Computed values

Sr2Sb2S5 (#46) by r2SCAN+rVV10 → electron mass (along b) 0.15 m_e, electron mass (along c) 0.19 m_e, electron mass (along a) 2.8 m_e
La-Ir-In compound La8IrIn2 (#12) by r2SCAN (remark: metallic, and in good metals electrons carry most of the heat) → bulk over shear modulus 2.95, longitudinal sound speed 2.92 km/s, transverse sound speed 1.41 km/s, mean sound speed 1.59 km/s, Debye temperature 149 K, minimum lattice thermal conductivity 0.32 W/(m K)
La-Pd-Sn compound LaPdSn3 (#107) by r2SCAN → plasma frequency 4.15 eV, rms Fermi velocity 8.39 ×10⁵ m/s, resistivity times mean free path 24.6 ×10⁻¹⁶ Ω m², lowest plasma frequency 2.45 eV, highest plasma frequency 4.77 eV, resistivity times mean free path along best axis 19.2 ×10⁻¹⁶ Ω m²
indium hafnium fluoride (In3HfF9) (#9) by r2SCAN → nearest neighbours (Hf–F) 1.98 Å, nearest neighbours (In–F) 2.08 Å
CaAl2GeO6 (#148) by r2SCAN → field gradient Vzz (O) 4.83 ×10²¹ V/m², field gradient's asymmetry (O) 0.57, quadrupole coupling size (O) 2.99 MHz, highest NQR line (O) 0.849 MHz
Ti-Ru-Ag compound Ti5Ru4Ag (#123) by r2SCAN → plasma frequency 3.50 eV, rms Fermi velocity 3.72 ×10⁵ m/s, resistivity times mean free path 16.6 ×10⁻¹⁶ Ω m², lowest plasma frequency 2.46 eV, highest plasma frequency 3.91 eV, resistivity times mean free path along best axis 13.3 ×10⁻¹⁶ Ω m²
C2H4Li2N2O6S (#14) by r2SCAN+rVV10 → nearest neighbours (O–H) 0.97 Å, nearest neighbours (C–O) 1.23 Å, nearest neighbours (C–N) 1.33 Å, nearest neighbours (O–S) 1.45 Å, nearest neighbours (Li–O) 1.95 Å
Sr3CuRhO6 (C2/c) by r2SCAN → electron mass (at 15° from the normal to the bc plane) 4.9 m_e, electron mass (at 15° from c) 7.4 m_e, electron mass (along b) 13 m_e